Task: estimate the r2SCAN result for B4CaN2OSc4 (P3m1).
Answer: r2SCAN square-wire resistivity ρ (w = 8 nm, T = 300 K, any SOC correction included) 28.9 uOhm cm, τ_Drude (300 K, r2SCAN, SOC-corrected where applicable) 23.0 fs, phonon-limited resistivity at 77 K from the Ziman formula (r2SCAN, including any spin-orbit correction) 0.66 uOhm cm, unscreened plasma frequency (r2SCAN, spin-orbit corrected where applicable) 3.01 eV, r2SCAN phonon-limited temperature coefficient of resistivity α at 300 K with any correction for spin-orbit coupling 0.539 % per K and ρ_max/ρ_min over crystal directions 260.78

Q: What does r2SCAN give for Al17Ga3Mo2NbTc (P312) (spin-orbit: if heavy)?
A: The r2SCAN square-wire resistivity ρ (w = 8 nm, T = 300 K, any SOC correction included) is 43.3 uOhm cm.

Task: estimate the r2SCAN result for Ga5La2Zn3 (P-4m2) (spin-orbit: if heavy).
Answer: r2SCAN square-wire resistivity ρ (w = 8 nm, T = 300 K, any SOC correction included) 47.0 uOhm cm

Task: estimate the r2SCAN result for Rh4Zn3Al (Im-3m) (spin-orbit: if heavy).
Answer: r2SCAN square-wire resistivity ρ (w = 8 nm, T = 300 K, any SOC correction included) 16.9 uOhm cm

Q: What does r2SCAN give for AlBe6CuLi (R3m)?
A: The r2SCAN square-wire resistivity ρ (w = 8 nm, T = 300 K, any SOC correction included) is 33.6 uOhm cm, the τ_Drude (300 K, r2SCAN, SOC-corrected where applicable) is 17.4 fs, the phonon-limited resistivity at 77 K from the Ziman formula (r2SCAN, including any spin-orbit correction) is 0.81 uOhm cm, the unscreened plasma frequency (r2SCAN, spin-orbit corrected where applicable) is 4.13 eV, the temperature coefficient of the phonon-limited resistivity at 300 K is 0.521 % per K and the ratio of worst-direction to best-direction resistivity in r2SCAN, after any SOC correction is 1.39.

Task: estimate the r2SCAN result for Mg12N3Sc2 (P-3m1) (spin-orbit: if heavy).
Answer: r2SCAN square-wire resistivity ρ (w = 8 nm, T = 300 K, any SOC correction included) 18.3 uOhm cm

Task: estimate the r2SCAN result for Mn5Si3-type Si3Zr5 (P6_3/mcm).
Answer: r2SCAN square-wire resistivity ρ (w = 8 nm, T = 300 K, any SOC correction included) 34.0 uOhm cm, τ_Drude (300 K, r2SCAN, SOC-corrected where applicable) 16.2 fs, phonon-limited resistivity at 77 K from the Ziman formula (r2SCAN, including any spin-orbit correction) 5.12 uOhm cm, unscreened plasma frequency (r2SCAN, spin-orbit corrected where applicable) 2.80 eV, temperature coefficient of the phonon-limited resistivity at 300 K 0.374 % per K and ratio of worst-direction to best-direction resistivity in r2SCAN, after any SOC correction 2.03